At the HSE06 on r2SCAN geometries level, a Zn atom (bonded to 3 O at 1.88 to 2.00 Å) in underdense amorphous InGaZnO₄ of density 5.53 g/cm³ (defect-free, quenched sample 5) (remark: such values missed their lab check; a learned potential made the glass) shows an electric quadrupole interaction constant C_Q(⁶⁷Zn) of 49.0 MHz.